Simulation summary

Compound, Case, Functional, Remark, Log10 of the desorption rate constant in s⁻¹ (200 °C), Log10 of the desorption rate constant in s⁻¹ (300 °C), Log10 of the desorption rate constant in s⁻¹ (400 °C)
Co(Me-amd)2 adsorbed on Co/Si-terminated CoSi2(110), "Me-amd: N,N'-dimethylacetamidinate", detailed balance with unit sticking on optB88-vdW//rev-vdW-DF2, the same calculation in rev-vdW-DF2 missed its lab check on binding energies, -11.7, -5.3, -0.9
atomic F on Ir(100), -, detailed balance with unit sticking on optB88-vdW//rev-vdW-DF2, the same calculation in rev-vdW-DF2 missed its lab check on binding energies, -26.1, -19.0, -14.0
AlHI2/D0_23-ZrAl3(110) (Al-terminated), -, detailed balance with unit sticking on optB88-vdW//rev-vdW-DF2, the same calculation in rev-vdW-DF2 missed its lab check on binding energies, -8.5, -4.0, -0.9
"SiBr3Cl/HfSi(210) adsorption system (Si-terminated surface, crystal axes chosen so that b < c < a)", -, detailed balance with unit sticking on rev-vdW-DF2, this method missed its lab check on binding energies, 8.2, 9.6, 10.6
AlCl2I adsorbed on Al/Cu-terminated θ-CuAl2(101), -, detailed balance with unit sticking on r2SCAN+rVV10//rev-vdW-DF2, the same calculation in rev-vdW-DF2 missed its lab check on binding energies, -2.8, 0.6, 2.9
CH3F adsorbed on Al-terminated NiAl(100), -, detailed balance with unit sticking on r2SCAN+rVV10//rev-vdW-DF2, the same calculation in rev-vdW-DF2 missed its lab check on binding energies, 9.9, 10.7, 11.2
AlH3(N(CH3)3) adsorbed on Al-terminated Ni2Al3(10-11), -, detailed balance with unit sticking on r2SCAN+rVV10//rev-vdW-DF2, the same calculation in rev-vdW-DF2 missed its lab check on binding energies, -6.8, -2.5, 0.5
AlH2I on the (001) face of Al/Cu-terminated η2-CuAl in the b < c < a setting, -, detailed balance with unit sticking on r2SCAN+rVV10//rev-vdW-DF2, the same calculation in rev-vdW-DF2 missed its lab check on binding energies, -8.0, -3.6, -0.6